Computed values

With PBE, we obtain for the pyrite-type PdSe2 (010) surface (6.3 Å thick film) (remark: doubtful: it includes the strain energy of another functional's geometry) a γ_surf of 0.09 J/m².
With PET-OMAD-S (machine-learned potential), we obtain for the CuInSTe (11-20) surface (R3m) (8.4 Å thick film) a γ_surf of 0.28 J/m².
With r2SCAN+rVV10, we obtain for the CsInSe3 (100) surface (P21/c) (8.0 Å thick film) (remark: doubtful: it includes the strain energy of another functional's geometry) a γ_surf of 0.17 J/m².
With LDA, we obtain for the ordered Mg0.5Zn0.5O (11-20) surface (P3m1) (6.5 Å thick film) (remark: doubtful: it includes the strain energy of another functional's geometry) a γ_surf of 1.54 J/m².
With SevenNet-l3i5 (machine-learned potential), we obtain for the orthorhombic LaScO3 (001) surface (11.3 Å thick film) a γ_surf of 1.02 J/m².
Calculations on the (11-20) surface of In3NPAs (P3m1) (4.0 Å film) with PET-OMat-S (machine-learned potential) yield a γ_surf of 0.31 J/m².
Calculations on the (110) surface of rutile ZnF2 (P42/mnm) (10.2 Å film) with PET-OMAD-S (machine-learned potential) yield a γ_surf of 0.50 J/m².
With MACE-MPA-0 (machine-learned potential), we obtain for the tetragonal scheelite BiVO4 (001) surface (11.6 Å thick film) a γ_surf of 0.27 J/m².
Calculations on the Na3Bi (110) surface (Fm-3m) (5.4 Å thick film) with MS2 (remark: doubtful: it includes the strain energy of another functional's geometry) yield a γ_surf of 0.34 J/m².
With PBEsol, we obtain for the ordered W0.6Mo0.4Si2 (001) surface (C2/m) (14.8 Å thick film) a γ_surf of 2.43 J/m².
With PBEsol, we obtain for the hexagonal WSi2 (0001) surface (P6422) (11.1 Å thick film) (remark: doubtful: it includes the strain energy of another functional's geometry) a γ_surf of 2.19 J/m².
Calculations on the ordered AlAs0.5Sb0.5 (11-20) surface (R3m) (10.5 Å thick film) with PBEsol+D3(BJ) (remark: doubtful: it includes the strain energy of another functional's geometry) yield a γ_surf of 0.89 J/m².
With PBEsol, we obtain for the NbWMo (010) surface (Fmm2) (9.1 Å thick film) (remark: doubtful: it includes the strain energy of another functional's geometry) a γ_surf of 3.07 J/m².
Calculations on the L10 CoPt (110) surface (P4/mmm) (9.4 Å thick film) with PBEsol yield a γ_surf of 2.61 J/m².
With r2SCAN, we obtain for the FeB4 (010) surface (Pnnm) (5.3 Å thick film) (remark: doubtful: it includes the strain energy of another functional's geometry) a γ_surf of 3.81 J/m².
Calculations on the ordered GaP0.5Sb0.5 (110) surface (Pmn21) (10.7 Å thick film) with MS2 (remark: doubtful: it includes the strain energy of another functional's geometry) yield a γ_surf of 0.50 J/m².
Calculations on the Co2NiSi6 (100) surface (I4/mmm) (7.6 Å thick film) with PBEsol (remark: doubtful: it includes the strain energy of another functional's geometry) yield a γ_surf of 1.92 J/m².
Calculations on the (10-10) surface of NiMn (R-3m) (7.7 Å film) with r2SCAN (remark: doubtful) yield a γ_surf of 3.06 J/m².
Calculations on the Fe6AlAsN2 (100) surface (I-42m) (5.2 Å thick film) with PET-OMat-S (machine-learned potential) yield a γ_surf of 1.58 J/m².
With PET-OMat-S (machine-learned potential), we obtain for the Al3BiAsSb (11-20) surface (P3m1) (8.6 Å thick film) a γ_surf of 0.44 J/m².
Calculations on the (11-20) surface of wurtzite AlN (P63mc) (6.3 Å film) with PBEsol (remark: doubtful: it includes the strain energy of another functional's geometry) yield a γ_surf of 2.36 J/m².
Calculations on the KFe2As2 (101) surface (I4/mmm) (3.6 Å thick film) with r2SCAN (remark: doubtful: it includes the strain energy of another functional's geometry) yield a γ_surf of 0.74 J/m².
Calculations on the (11-20) surface of Al2CS (R3m) (10.4 Å film) with PET-MAD-S 1.6 (machine-learned potential) yield a γ_surf of 1.28 J/m².
Calculations on the ordered Ga0.5Al0.5P0.5Sb0.5 (11-20) surface (R3m) (6.3 Å thick film) with r2SCAN yield a γ_surf of 0.66 J/m².
Calculations on the TaB (001) surface (Fm-3m) (4.6 Å thick film) with PET-OMat-S (machine-learned potential) yield a γ_surf of 2.20 J/m².
With PET-MAD-S 1.6 (machine-learned potential), we obtain for the ZnS (11-20) surface (R3m) (3.8 Å thick film) a γ_surf of 0.44 J/m².
Calculations on the (010) surface of Hf2TiMoC4 (C2/m) (7.9 Å film) with r2SCAN (remark: doubtful: it includes the strain energy of another functional's geometry) yield a γ_surf of 3.29 J/m².
With optB88-vdW, we obtain for the (110) surface of RhNiAl2 (P4/mmm) (10.4 Å film) (remark: doubtful: it includes the strain energy of another functional's geometry) a γ_surf of 1.75 J/m².
With vdW-DF2, we obtain for the wurtzite GaN (10-10) surface (11.0 Å thick film) (remark: doubtful: it includes the strain energy of another functional's geometry) a γ_surf of 1.69 J/m².
As measured, Pd (fcc, Fm-3m) has a mean surface energy of 2.1 J/m². With PBE, we obtain for the (111) surface of Pd (Fm-3m) (9.0 Å film) (remark: doubtful: it includes the strain energy of another functional's geometry) a γ_surf of 1.30 J/m².
With PET-OMAD-S (machine-learned potential), we obtain for the (001) surface of TlCl (Fm-3m) (6.5 Å film) a γ_surf of 0.06 J/m².
With PBE, we obtain for the Heusler MnNi2Ge (110) surface (6.2 Å thick film) a γ_surf of 1.31 J/m².